crystal & space group & theory & result \\
\hline
SrReO3 & C2/m, no. 12 & r²SCAN & mean atomic volume 15.3 Å³ per atom \\
Mn2Rh5AlB2 & P4/mbm, no. 127 & r²SCAN & formation energy per atom -0.67 eV atom⁻¹ \\
YMnGa4 & Cmcm, no. 63 & r²SCAN & formation energy per atom -0.41 eV atom⁻¹ \\
In3Se2 & Fdd2, no. 43 & r²SCAN+rVV10 & incompressibility 41 GPa \\
Ca4ScNb3N8 & R-3m, no. 166 & r²SCAN & Ca 3d projected DOS at the Fermi level (states/eV per Ca atom) 0.12; Sc 3d projected DOS at the Fermi level (states/eV per Sc atom) 0.089; Nb 4d projected DOS at the Fermi level (states/eV per Nb atom) 0.65; N 2p projected DOS at the Fermi level (states/eV per N atom) 0.10 \\
Rb4LiNp3O12 & Im-3m, no. 229 & r²SCAN & calculated band-gap energy 0.53 eV \\
NaTlPb2Cl8 & P2/m & r²SCAN & r2SCAN band gap without spin-orbit coupling 1.70 eV \\
LuBiO2 & R-3m, no. 166 & r²SCAN & incompressibility 121 GPa \\
Y3PdPt & P-1 & r²SCAN & ρλ along the worst axis 25.3 ×10⁻¹⁶ Ω m² \\
VMoMnFeAl & R3m, no. 160 & r²SCAN & average Bader volume of V 11.4 Å3; average Bader volume of Mo 18.4 Å3; average Bader volume of Mn 14.0 Å3; average Bader volume of Fe 14.6 Å3; average Bader volume of Al 10.2 Å3 \\
Ba2Ag3Ga4Al & P-4m2, no. 115 & r²SCAN & Fermi-level density of states 0.50 per eV per atom \\
Ba3InSe4Cl & I4/mcm & r²SCAN+rVV10 & E above hull 0.0 meV per atom; atomisation energy per atom 4.45 eV atom⁻¹; density ρ 5.30 g cm⁻³ \\
Sc2Ir5Si3 & Cmc21, no. 36 & r²SCAN & Sc 3d orbital occupancy per atom 1.9; occupied Sc 3d band center relative to the Fermi level -2.71 eV; Ir 5d orbital occupancy per atom 8.1; occupied Ir 5d band center relative to the Fermi level -3.49 eV; Si 3p orbital occupancy per atom 2.9; occupied Si 3p band center relative to the Fermi level -4.76 eV \\
CoRhIO6 & P-31c, no. 163 & r²SCAN & conduction-band density-of-states effective mass 0.74 m_0; conduction-band effective DOS at 300 K 1.6e+19 cm⁻³; CB1–CB2 separation within the CBM spin channel 0.54 eV; mh* 5.1 m_0; hole DOS effective mass 12 m_0; effective DOS Nv (T = 300 K) 9.9e+20 cm⁻³ \\
Ba5AcS6 & C2/m, no. 12 & r²SCAN+rVV10 & average Bader volume of Ba 27.8 Å3; average Bader volume of Ac 26.2 Å3; average Bader volume of S 35.6 Å3 \\
La5Pt2As & I4/mcm, no. 140 & r²SCAN & Drude plasma frequency 2.06 eV; Fermi-surface rms average of vF 2.66 ×10⁵ m/s; bulk resistivity × electron mean free path 34.7 ×10⁻¹⁶ Ω m²; ωp,min 1.37 eV; max. plasma freq. 2.34 eV; ρλ along the most favorable axis 28.6 ×10⁻¹⁶ Ω m² \\
BaTiSiO5 & C2/c, no. 15 & r²SCAN & r2SCAN band gap without spin-orbit coupling 2.96 eV \\
CsVO3 & Pbcm, no. 57 & r²SCAN & average Bader volume of Cs 34.2 Å3; average Bader volume of V 7.9 Å3; average Bader volume of O 18.4 Å3 \\
TaNbSe3 & P21/m, no. 11 & r²SCAN & mean atomic volume 20.6 Å³ per atom \\
C10H16Br6In2P2 & Pm, no. 6 & r²SCAN with spin–orbit coupling & spin splitting of the valence band 17 meV; spin-splitting coefficient αVB 0.12 eV Å; CB spin splitting 3 meV \\
CaRuF5 & C2/c, no. 15 & r²SCAN shifted to the HSE06 gap & n (E ∥ b, λ = 589 nm) 1.57; RI at 589 nm (almost normal to the bc plane) 1.59; 589 nm refractive index for polarization 5° off the c-axis 1.63 \\
Na8Sb2Po & Immm, no. 71 & r²SCAN+rVV10 & calculated minimum vertical gap between the valence and conduction bands 0.78 eV; calculated energy gap including spin-orbit interaction 0.66 eV \\
Ba2SnTe2S2 & P21/m, no. 11 & r²SCAN+rVV10 & second-order elastic constant C46 -2.0 GPa \\
CrRhPt2 & P4/mmm, no. 123 & r²SCAN & Cr magnetic moment 2.90 Bohr magnetons; Rh magnetic moment -0.34 Bohr magnetons; Pt magnetic moment -0.13 Bohr magnetons \\